Compound	Symmetry	System	Method	Remark	Theoretical band gap [eV]
tetragonal KLiZnTe₂	I4̄m2, No. 119	start: HSE06	GW (G0W0 from HSE06)	-	3.07
Cs2KCd3P3	P4/nmm	-	HSE	-	1.19
monoclinic BaBiO3	C2/m	-	r2SCANh	-	0.88
cubic sodium metaborate	Fd3̄m, No. 227	-	GGA-PBE	-	2.65
trigonal Li₃Ni₂Cr₃S₈	P3̄m1, No. 164	-	r2SCAN+rVV10	-	0.62
hexagonal LiSrP	P6̄2m, No. 189	-	GGA-PBE	-	1.36
cubic ErPdBi	F4̄3m, No. 216	-	GGA-PBE	4f levels left out	0.00
rhombohedral hafnium nitride iodide	R3̄m, No. 166	-	HSE	-	1.76